DFT results

V2Pd8NiRu in C2/m, +2.4% uniaxial strain along [010] / WC / DOS within ~0.4 eV of E_F 1.137 states/eV per atom
InCu3S2 in C2/m / r2SCAN+rVV10 (remark: doubtful) / hole effective mass (harmonic mean over directions) 0.404 m_e
ordered Ge0.125Si0.875 in P-4m2, ε_[001] = -1.5%, uniaxial / r2SCAN+rVV10 / atomic volume 20.2 Å3/atom
Ga6N2P3As in P3m1 / PET-MAD-S 1.6 (machine-learned potential) / atomic volume 17.5 Å3/atom
BaPd2Al in Pmmn / HSE06 / theoretical energy band gap 0.00 eV
GaAlSeS in P3m1, -2% biaxial strain in the (0001) plane / LDA / theoretical direct band gap 2.211 eV
Sc3Os3Ge2Si in P-62m / r2SCAN / electrical resistivity at 300 K 102.3 μΩ cm
Sc2HfVO in P4/mmm / CHGNet 0.3.0 (machine-learned potential) (remark: not the ground state) / atomic volume 17.7 Å3/atom
ordered Ga0.5Al0.5Sb in R3m, biaxially strained by -1.2% in the (0001) plane / PBEsol on HSE06 bands+SOC / mean mobility of electrons over crystal directions at room temperature 5354 cm² V⁻¹ s⁻¹ / average electron mobility in the strained plane at room temperature 5662 cm² V⁻¹ s⁻¹ / 300 K electron mobility, perpendicular to the plane of strain 4738 cm² V⁻¹ s⁻¹ / hole mobility at room temperature averaged over x, y and z 1209 cm² V⁻¹ s⁻¹ / average hole drift mobility in the plane of strain at room temperature 1592 cm² V⁻¹ s⁻¹ / 300 K hole mobility in the direction normal to the strained plane 443.8 cm² V⁻¹ s⁻¹; vs experiment: Ga0.5Al0.5Sb (alloy, F-43m): electron mobility 119 cm²/(V s) (film, 4.1e+17 carriers per cm³, 300 K, Hall mobility, n-type, Te-doped, in the dark)
Mo2Ge in P4/nmm / PBEsol / DOS within ~0.2 eV of E_F 0.826 states/eV per atom
MoTeS4 in P2/m, biaxially strained by +1% in the (100) plane / r2SCAN+rVV10 / atomic volume 22.9 Å3/atom
Zr2AlC in R-3m / PBEsol / formation energy -0.69 eV per atom